According to PBE+D3(BJ), I substituting for S (IS) in Janus PtSSe (1 in every 9 substituted) has a substitutional energy of 1.00 eV.
According to PET-OMat-S (machine-learned potential), Sb substituting for Se (SbSe) (site 2 of 3) in W2SSe3 (P3m1) (1 in every 12 substituted) (remark: doubtful: it includes the strain energy of another functional's geometry) has a substitutional energy of 1.65 eV.
At the SevenNet-l3i5 (machine-learned potential) level, F substituting for O (FO) in rutile-type iridium(IV) oxide (1 in every 16 substituted) shows a substitutional energy of -0.35 eV.
According to DFT (LDA), Br substituting for Te (BrTe) (site 2 of 6) in HfZrSeTe3 (P3m1) (1 in every 18 substituted) (remark: doubtful: it includes the strain energy of another functional's geometry) has a substitutional energy of -1.05 eV.
According to SevenNet-l3i5+D3(BJ) (machine-learned potential), Bi substituting for Ge in SnGeSi2O8 (Cmmm) (1 in 4) has a substitutional energy of 4.12 eV.
At the PET-OMat-S (machine-learned potential) level, Sb substituting for Si (SbSi) in LaAu2Si2 (I4/mmm) (doped at 1 in 10, biaxially strained by -1% in the (001) plane) shows a substitutional energy of 0.62 eV.
According to rVV10, As substituting for Te (AsTe) (site 3 of 7) in GeSc2Sb2Te7 (P3m1) (1 in every 21 substituted) has a substitutional energy of 1.39 eV.
At the DFT-r2SCAN level, Ga substituting for Sn (GaSn) in HfSnS4 (Imma) (1 in every 4 substituted) (remark: doubtful: it includes the strain energy of another functional's geometry) shows a substitutional energy of 0.74 eV.
According to PBE+D3(BJ), In substituting for Sn (InSn) (site 2 of 2) in TiSn3Se8 (P-3m1) (1 in every 9 substituted) has a substitutional energy of 0.39 eV.
At the DFT-PBE level, Fe substituting for Ir (FeIr) in C15 Laves phase CeIr2 (1 in every 16 substituted) shows a substitutional energy of 0.78 eV.
At the MACE-MPA-0 (machine-learned potential) level, Ga substituting for Zn (GaZn) (site 2 of 2) in 4H-zinc monosulfide (doped at 1 in 16, biaxially strained by +1.6% in the (0001) plane) shows a substitutional energy of 0.47 eV.
According to PET-MAD-S 1.6 (machine-learned potential), P substituting for Si (PSi) (next to 4 Si) in SnSi7 (P-43m) (1 in every 28 substituted) has a substitutional energy of 0.14 eV.